Computed values

- Ni2GeSi (space group Pmc21), (010) surface, 11.3 Å film: GGA-PBEsol mean distance to the nearest neighbour 2.280 Å, distance between the film's outermost nuclei 9.898 Å, shortest distance between two atoms 2.210 Å
- PbSO3 (space group P21/m), (010) surface, 10.6 Å film: r²SCAN mean distance to the nearest neighbour 1.717 Å, distance between the film's outermost nuclei 10.29 Å, shortest distance between two atoms 1.492 Å
- GeSb₂Te₄ (space group R3m), free-standing 2D crystal, 1 monolayer: rVV10 mean distance to the nearest neighbour 3.014 Å, height between the outermost atoms 11.34 Å, lattice constant a 4.303 Å
- BiSeI(010) surface (space group Pnma), 6.3 Å thick film: GGA-PBE mean distance to the nearest neighbour 2.817 Å, distance between the film's outermost nuclei 4.251 Å, shortest distance between two atoms 2.546 Å
- TiNb₃C₂N₂(112̄0) surface (space group P6̄m2), 6.1 Å thick film: GGA-PBE mean distance to the nearest neighbour 2.059 Å, distance between the film's outermost nuclei 4.512 Å, shortest distance between two atoms 1.938 Å
- Sb₂Se₂Te (space group R3m), free-standing 2D crystal, 2-layer: PBE+D3(BJ) mean distance to the nearest neighbour 2.908 Å, height between the outermost atoms 16.58 Å, mean spacing of the layers 9.619 Å
- InS (space group P6₃/mmc), free-standing 2D crystal, 4-layer: PBE+D3(BJ) mean distance to the nearest neighbour 2.531 Å, height between the outermost atoms 29.39 Å, mean spacing of the layers 8.071 Å
- PtAgCu3 (space group R3m), (11-20) surface, 8.2 Å film: GGA-PBE mean distance to the nearest neighbour 2.530 Å, distance between the film's outermost nuclei 7.347 Å, shortest distance between two atoms 2.440 Å